DFT results

With r²SCAN, we obtain for substitutional Pt (PtGe) in Ge (charge-state-specific ground-state geometry) a min eig(Pij), elastic dipole tensor, q = +1, EF − E_VBM = 0 (positive for expansion) of -2.8 eV, a middle eigenvalue of the elastic dipole tensor, charge state +1, EF at the valence band maximum (positive for lattice expansion) of -2.1 eV and a most positive principal value of the elastic dipole tensor for charge state +1, Fermi level pinned at the VBM (positive for an expansive defect) of 4.6 eV.
With RPBE + defect scattering theory, we obtain for O at a vacancy of Pt near Pt on Al's site in PtAl (P2₁3) (remark: not checked against measurements; only the initial slope, as a whole at.% may add far less) a Δρ0/c in the dilute limit of 155 μΩ cm per at.%.
Calculations on Cl trapped at a vacancy of Ta in TaB2 (P6/mmm) with PBEsol on rescaled r²SCAN geometries (remark: not checked against measurements; the real crystal is probably full of vacancies, unlike this ideal one; the small cell strains the interstitial, raising its energy) yield a log10 of the vacancy concentration per host atom required to trap 50% of the Cl at 100 °C of -67.9, a log10 of the vacancy concentration per host atom required to trap 50% of the Cl at 400 °C of -38.2 and a log10 of the vacancy concentration per host atom required to trap 50% of the Cl at 800 °C of -24.4.
With RPBE on rescaled r²SCAN geometries, we obtain for a free-standing 0.29 nm thick (110) film of Ta2Si (I4/mcm) (3 atomic layers, both faces Ta-terminated and cut 0.75 Å above the next Si layer, 300 K, current along [1-1-1]) (remark: not checked against measurements; the relaxation wasn't fully converged; functionals differ widely on its moments; another spin state competes) a ballistic Landauer conductance per width of 4.15 G₀/nm, a ballistic conductance per unit area of 1.09 ×10¹⁵ S/m², a conductance per unit cross section relative to bulk in the ballistic limit of 2.47, a bulk-normalized conductivity (CRTA, same τ as bulk) of 2.57 and a percentage of ballistic conductance carried by majority-spin electrons of 42 %.
With PBEsol with a finer k-mesh on r²SCAN+rVV10 geometries, we obtain for a ferroelectric o-phase (Pca21) Hf₀.₅Zr₀.₅O₂ (001) layer between two grounded N-terminated TiN (111) contacts (8 cation planes thick, ordered alloy, rock-salt TiN strained to fit the film, abrupt single-domain model, polarization counted from cubic fluorite, with 1/2 O removed for each outermost cation at its top interface, at the top electrode) (remark: the same calculation in r2SCAN+rVV10 missed its lab check; an electrode reconstructed; includes any change in the interface's bonding) an electron barrier change ΔΦn upon polarization switching (away from the electrode minus toward it) of -0.25 eV.
Calculations on Si₂H₆ on the Co/Si-terminated (100) surface of CoSi at an initial Cl coverage of 8.5 atoms nm⁻² (1.17 nm² surface supercell) with r²SCAN+rVV10//rev-vdW-DF2 (remark: the same calculation in rev-vdW-DF2 missed its lab check on clean surfaces; the surface itself rearranges; it may split as it lands; an adsorbed state may be short-lived; the slab's lower magnetic state isn't used; it binds differently on the clean surface) yield a shift in adsorption energy vs. the clean surface (positive if weaker) of 2.38 eV.
Calculations on the Ca-vacancy pair (CaGa–VO) in beta-Ga₂O₃ (charge +2, spin 1/2, on the Ga site with 4 O at a mean 1.84 Å and the O site with 3 Ga at a mean 1.91 Å, about C1 symmetry, nucleus: O with 2 Ga at 1.90 to 2.06 Å and 1 Ca at 2.34 Å, with the most spin) with r²SCAN on HSE06 geometries (remark: in a test radical the isotropic part was over 25% off the all-electron value) yield an a_iso(¹⁷O) of -98.1 MHz and an anisotropic part b of the ¹⁷O hyperfine interaction (A∥ = a_iso + 2b) of -113 MHz.
Calculations on Tb-doped monoclinic HfO₂ (P21/c) with Tb on 6.25% of cation sites and charge-compensating vacancies on 1.56% of O sites (0 GPa, Hf₃₀Tb₂O₆₃ quasirandom supercell, single configuration) with r²SCAN+rVV10 yield an ECN of Tb of 6.8, an average first-shell bond length of Tb of 2.281 Å, an ECN of Hf of 6.6, an average first-shell bond length of Hf of 2.123 Å, an ECN of O of 3.4 and an average first-shell bond length of O of 2.130 Å.
With r²SCAN, we obtain for interstitial H near the interface of Al2O3 on In-terminated InP(001) (6.1 Å into the InP from interface 2, the lower cation-terminated (001) face of InP against Al2O3, bonded to 1 P at charge +1, bonded to 1 In at charge -1, Fermi level at the VBM of InP, against H2 molecules) (remark: one site in one model; not checked against measurements) a formation energy, charge state +1 of 0.34 eV and a formation energy, charge state 0 of 1.55 eV.
Calculations on a surface O atom (bonded to 2 Hf, and to Al of the adsorbate; 1.4 Å below the adsorbate-free surface's top heavy atom) beside the adsorbed product of the step O-AlMe2* + H2O → O-AlMe(OH)* + CH4 (earlier: AlMe3 monomer binds at O-H and loses Me as CH4) on OH-terminated amorphous HfO₂ (6.7 OH nm⁻²) (0.84 nm⁻² coverage) with HSE06 ΔSCF on r²SCAN+rVV10 geometries (remark: its lab check passed, but had no case like this; one small patch, and a learned potential made the glass; the product may have lower forms) yield an O 1s core-level binding energy (CLBE, from the surface's pre-adsorption vacuum level, aligned to one measured peak) of 535.10 eV and an O 1s binding energy shift relative to the substrate peak of 0.75 eV.
With r²SCAN, we obtain for Na on Zn's site next to a vacancy of O in wurtzite ZnO (P63mc) (net spin 1 μB at charge 0 and 0 μB at charge -1) (remark: one charge is never the lowest (negative U); such values missed their lab check) a reorganisation energy λ for q = 0, starting at the q = -1 equilibrium geometry of 0.84 eV, a Huang–Rhys S of the final charge state 0 after a vertical transition at the geometry of charge state -1 of 56, a ħω_eff, charge state q = 0, along the 0/-1 configuration coordinate of 12 meV, a reorganisation energy λ for q = -1, starting at the q = 0 equilibrium geometry of 0.93 eV, a Huang–Rhys S of the final charge state -1 after a vertical transition at the geometry of charge state 0 of 39 and a ħω_eff, charge state q = -1, along the 0/-1 configuration coordinate of 20 meV.
Calculations on the aqueous cleavage of the Sn-O bond of Sn(OH)3-OZn(OH)(H2O)2 (a cluster model of an oxide of In, Ga, Zn or Sn, such as IGZO or ITO) by oxalic acid (3 further explicit waters, etchant at 1 mol/L, a path on which the metal first binds the new group) with LC-ωPBE-D3(BJ)/SMD//B3LYP-D4 (remark: this method missed its lab check; includes the metal's uptake of water; the metal may hold too few waters; forms with a further bridge, which can be much lower, were left out) yield a complexation free energy at 25 °C (reactant complex minus separated reactants) of -126.0 kJ mol⁻¹, a Gibbs free energy of the first transition state (Sn-O bond formation) relative to the separated reactants at 25 °C of -116.5 kJ mol⁻¹, a ΔG(INT1) at 25 °C relative to separated reactants (scissile bond intact, incoming non-water ligand coordinated to the metal) of -145.1 kJ mol⁻¹, a Gibbs energy at 25 °C of the second transition state, where the tin–oxygen bond forms, referenced to infinitely separated reactants of -123.6 kJ mol⁻¹, a relative Gibbs energy ΔG of INT2 (bond uncleaved, incoming non-water group bound to the metal, 25 °C, separated reactants as zero) of -187.9 kJ mol⁻¹ and a Gibbs energy of the third transition state relative to the separated reactants (Sn-O forms, Sn-O breaks and H transfer, 25 °C) of -101.9 kJ/mol.
With GGA-PBEsol, we obtain for the band of the Si-O stretch of O bonded to Al and Si (mixed with the Al-O stretch of O bonded to Al and Si; one mode per cell) at the reacting site before the step Al-O-H* + Hf(NMe2)4 → Al-O-Hf(NMe2)3* + HNMe2 (earlier: AlMe3 monomer binds at O-H and loses Me as CH4, then H2O replaces the grafted group's Me with OH, releasing CH4 (twice)) on α-cristobalite SiO₂(101) with a single-silanol density of 4.9 nm⁻² (1.6 nm² supercell) (remark: such values missed their lab check in r2SCAN+rVV10) a harmonic wavenumber of 1095 cm-1.
With PBE0-D3(BJ)//ωB97X-D3(BJ), we obtain for the product complex of the vapor-phase ligand redistribution WH(O)F₃ + SiH₄ → WH₂(O)F₂ + SiH₃F (singlet state) (remark: not checked against measurements) a 298 K enthalpy referenced to the isolated reactants of -25.3 kJ mol⁻¹.
With r²SCAN with HSE06 band edges, we obtain for interstitial Si in Ga7AlAs8 (F-43m) (an ordered alloy) (remark: a further charge may be stable; a lower state may be missing) a minimum stable charge state of 0.00 e.
With r²SCAN, we obtain for zinc-doped cubic BN (space group F-43m), 1.56% B-site substitution, 1.3×10²¹ cm⁻³ (periodic dopants in the neutral charge state, lattice vectors of the r2SCAN-relaxed undoped host, spin-orbit effects omitted) (remark: not checked against measurements; its carriers are neither clearly free nor bound) a net magnetic moment per dopant of 0.98 μB, a spin magnetic moment at the Zn site of 0.12 μB and a spin magnetic moment on the atoms coordinating Zn of 0.37 μB.
With r²SCAN+rVV10//rev-vdW-DF2, we obtain for HCOOH* → CHOH* + O* on Rh(111) already carrying 3.0 × 10¹⁴ CH₂CHCH₂/cm² (1.01 nm² surface supercell) (remark: the same calculation in rev-vdW-DF2 missed its lab check on clean surfaces' barriers; the slab's lower magnetic state isn't used) an activation energy (Ea) relative to the adsorbed reactant state of 0.92 eV.
Calculations on a V_O–Cl pair near the amorphous SiO₂/β-Ga₂O₃(2̄01) heterointerface (at a depth of 1.0 Å inside the β-Ga₂O₃, measured from interface 1) with HISS (remark: one site in one model; shallow levels aren't counted) yield a stable charge across the gap of β-Ga2O3 of 1 e.
With detailed balance with unit sticking on RPBE//rev-vdW-DF2, we obtain for AlI₃ on the Al-terminated (110) surface of D0₂₃ ZrAl₃ (remark: the same calculation in rev-vdW-DF2 missed its lab check on binding energies; some starts fell apart, so it may be short-lived) a log10(k_des/s⁻¹) at 200 °C of 1.8, a log10(k_des/s⁻¹) at 300 °C of 4.4 and a log10(k_des/s⁻¹) at 400 °C of 6.2.
Calculations on the reaction HCOOH* → HCOO* + H* on Ir(111) precovered with 1.9 (EtCp) per nm² (1.61 nm² cell) with RPBE//rev-vdW-DF2 yield an activation energy (Ea) relative to the adsorbed reactant state of 0.62 eV and an activation energy of the reverse reaction from the separately adsorbed products of 1.21 eV.
Calculations on the N-N pair (NO–NO) in rutile GeO₂ (charge -1, spin 1/2, about C1 symmetry, nucleus: N with 3 Ge at 1.82 to 1.83 Å, part of the defect, 2.7 Å from the atom with the most spin) with HSE yield a ¹⁴N A-tensor eigenvalue of smallest magnitude of 3.94 MHz, a ¹⁴N HFC principal value Aii (second largest in magnitude) of 4.12 MHz, a largest-magnitude principal value of the ¹⁴N hyperfine tensor of 18.3 MHz and a core-polarization correction to the ¹⁴N Fermi-contact hyperfine coupling of -4.53 MHz.
Calculations on C on Ga's site with added H near the interface of Si3N4 on the polar faces of GaN (3.7 Å inside GaN from interface 1, Si₃N₄/GaN on the (0001) Ga face) with r²SCAN (remark: one site in one model; a metastable level in HSE06; the passivant doesn't stay bonded at the defect; the same calculation in HSE06 missed its lab check) yield an E(+2/+1) − EV, with EV of GaN of 1.59 eV and an E(+1/0) − EV, with EV of GaN of 1.29 eV.
Calculations on the Be-Ca pair (BeAl–CaAl) in AlN (charge -1, spin 1/2, about C1 symmetry, nucleus: Ca with 5 N at 2.18 to 2.92 Å, part of the defect, 2.21 Å from the atom with the most spin) with HSE yield a CQ(⁴³Ca) of -2.40 MHz, an asymmetry of the EFG tensor of 0.41, a Voronoi spin population of the atom of 0.051 electrons, a Ns↑ − Ns↓ in the atom's PAW sphere of 0.009 electrons, an integrated p spin density inside the atomic PAW sphere of 0.013 electrons and a d-orbital spin population in the atom's PAW sphere of 0.033 electrons.
Calculations on an extra Ag atom in amorphous HfO2 (Fermi level at mid-gap) with r²SCAN (remark: not checked against measurements; a learned potential made the glass) yield a most stable charge state of 1 e.